HISS run on N vacancy near the interface of Si3N4 on polar Al0.25Ga0.75N surfaces, 3.3 Å into the Al0.25Ga0.75N from interface 2, the N face, (000-1), of Al0.25Ga0.75N against Si3N4, at a site bonded to 1 Al + 3 Ga, Fermi level at the VBM of Al0.25Ga0.75N, against N2 molecules (remark: one site in one model; not converged with the cell's size; not checked against measurements) finished: E_form(q = +3) = -1.95 eV
scalar-relativistic r2SCAN run on Rb–Mo pair (neutral atoms, isolated), lowest electronic state found, spin-unrestricted finished: difference between the numbers of majority- and minority-spin electrons at 2.4 Å = 5, difference between the numbers of majority- and minority-spin electrons at 2.6 Å = 5
HSE06 on r2SCAN geometries run on a-InGaO (In:Ga = 3:1), O atom (bonded to 3 In and 1 Ga; 3.75 Å from the defect) at interstitial H (charge -1; as H on metal; nearest metals In at 1.8 Å, In at 2.1 Å, In at 3.1 Å, In at 3.5 Å and In at 3.7 Å) (remark: such values missed their lab check; a learned potential made the glass; usually not the lowest form at this charge) finished: NQCC C_Q for ¹⁷O = 1.22 MHz
HSE06//r2SCAN+rVV10 run on AlN(10-10), with one NH2 on each top Al and one H on each top N, after adsorbing 8.6 HF per nm², reaction HF(g) → HF(surface, split or whole), 0.93 nm² cell (remark: not checked against measurements; a rebuilt layer, which a real surface needn't reach) finished: integral reaction energy at this coverage, averaged from zero coverage = -1.62 eV, interval-averaged reaction energy (coverage from 6.5/nm² to the current coverage) = -1.96 eV
r2SCAN+rVV10//rev-vdW-DF2 run on reaction between adsorbed cyclo[C(C(C)(CH2))CHCHCCHCH] and adsorbed O that yields adsorbed cyclo[C(C(C)(CH))CHCHCCHCH] and OH on Ru(10-11) (remark: not checked against measurements) finished: reaction energy at infinite separation of the adsorbed species = 0.51 eV
ωB97M-V//ωB97X-D3(BJ) run on gaseous MgCpH, name: (cyclopentadienyl)hydridomagnesium (remark: not checked against measurements; more diffuse functions might bind the anion more; the ion is at best metastable) finished: adiabatic electron affinity = -0.29 eV, vertical detachment energy (VDE) of the anion = 0.12 eV
PBEsol ΔSCF on r2SCAN geometries run on beta-gallium(III) oxide, Ga_i defect, charge +1, atom: Ga with 4 O at 1.95 to 2.04 Å and 1 Ga at 2.26 Å, part of the defect (remark: such values missed their lab check, which had only other elements) finished: Ga 2p binding energy minus its site-averaged value in the defect-free lattice = -0.19 eV
r2SCAN+rVV10 run on α-cristobalite SiO2(101) with 4.9 single silanols per nm², reaction O-H* + CoCp2 → O-Co(C5H5)* + CpH (first ligand exchange), 1.63 nm² cell (remark: this method missed its lab check on barriers; a higher saddle may lie on the way; a spin crossing wasn't calculated; its electronic state is in doubt) finished: overall energy barrier including desorption (largest rise from any state to a later one) = 1.67 eV
r2SCAN+rVV10 run on clean Si(001)-(2×1), reaction SiH4(g) → SiH3* + H* (dissociative adsorption; SiH3 goes to the Ge atom and H to the Si atom) at neighbouring atoms of two dimers in one row (bare Si and bare Ge), 2.36 nm² cell (remark: a state with two lone dangling bonds may have a lower, spin-polarized form) finished: bond distance of the new Si-Ge bond in the product state = 2.37 angstrom, bond distance of the new H-Si bond in the product state = 1.49 angstrom
hybrid DFT (HSE06) run on wurtzite gallium nitride, Pt_i defect, net spin 0 μB at charge +4 and 1 μB at charge +3 (remark: one charge is never the lowest (negative U); the carrier changes its orbital on the way; from an extrapolated curve; such barriers missed their lab check, and real ones can be far lower) finished: classical barrier to electron trapping by the defect in charge state +4, from configuration-coordinate curves = 1.32 eV
r2SCAN+rVV10//rev-vdW-DF2 run on adlayer of dmap on Al-terminated θ-CuAl2(001), 1.83 nm² cell, dmap: 1-dimethylamino-2-propoxide (remark: not checked against measurements) finished: adlayer energy of formation normalised per adsorbate, 0.5 adsorbates per nm², reference gases CH4, H2O, NH3 and H2 = 2.35 eV, adlayer energy of formation normalised per adsorbate, 1.1 adsorbates per nm², reference gases CH4, H2O, NH3 and H2 = 2.44 eV, adlayer energy of formation normalised per adsorbate, 1.6 adsorbates per nm², reference gases CH4, H2O, NH3 and H2 = 2.60 eV, adlayer energy of formation normalised per adsorbate, 2.2 adsorbates per nm², reference gases CH4, H2O, NH3 and H2 = 2.80 eV, adlayer energy of formation normalised per adsorbate, 2.7 adsorbates per nm², reference gases CH4, H2O, NH3 and H2 = 2.99 eV, adlayer energy of formation normalised per adsorbate, 3.8 adsorbates per nm², reference gases CH4, H2O, NH3 and H2 = 3.39 eV
RPBE on rescaled r2SCAN geometries run on tungsten (W) in Im-3m, isolated [111] nanowire with a diameter of 1.65 nm, made, 37 atoms per repeat, 300 K, current along the wire (remark: not checked against measurements) finished: G_ball = 28.7 G₀, area-specific ballistic conductance G_bal/A = 1.02 ×10¹⁵ S/m², ballistic conductance per unit area normalised by its bulk value = 1.18, bulk-normalized conductivity (CRTA, same τ as bulk) = 0.788
CCSD(T)//ωB97X-D3(BJ) run on process V(O)H(g) + e⁻ → VH(g) + O⁺(g) + 2e⁻ (remark: not checked against measurements; some of this molecule's thresholds have a large triples correction) finished: minimum energy thermochemically required for the reaction at 0 K = 20.16 eV
BEEF-vdW on rev-vdW-DF2 geometries run on bare monoclinic WO3(001), ordered monolayer of the phosphonic acid C6H7O3P (R-PO(OH)2 → RPO3H* + H*, R = phenyl, H* on a surface anion), 3.69 molecules per nm², 2 per cell (remark: this kind of calculation missed its lab check; such changes were mostly too negative; protons moved, so the layer isn't quite the equation's product) finished: Φ_coated − Φ_uncoated (step in E_vac at zero band bending) = -2.15 eV
rev-vdW-DF2 run on a 3-atom Ir cluster on graphene, unreacted with the surface (remark: the same calculation in r2SCAN+rVV10 missed its lab check) finished: energy of the heaped or upright form less the flat-lying form = -0.05 eV
PBEsol ΔSCF on r2SCAN geometries run on ordered Hf0.5Zr0.5O2 in Pc, (Al_Hf + V_O) complex, polar orthorhombic phase, Hf and Zr in alternate (001) planes, charge -1, on the O site with 2 Hf at 2.13 to 2.25 Å and 2 Zr at 2.13 to 2.26 Å, atom: Hf with 6 O at 2.05 to 2.23 Å, 2.1 Å from the defect (remark: such values missed their lab check, which had only other elements; the frozen core may make Hf's shifts 10 to 20% too large) finished: Hf 4f XPS chemical shift relative to the defect-free host = -0.99 eV